(0001) surface of β-Si3N4 with 6.0 OH and 6.0 NH groups per square nanometre, reaction OH* + AcOH → OAc* + H2O (AcOH = acetic acid), surface cell area 1.50 nm² by HSE06-D3(BJ)//r2SCAN+rVV10 (remark: r2SCAN+rVV10 missed its lab check on barriers; the slab has a lower form) => activation barrier relative to the adsorbed state 1.85 eV, ETS − E(separated reactants) 1.07 eV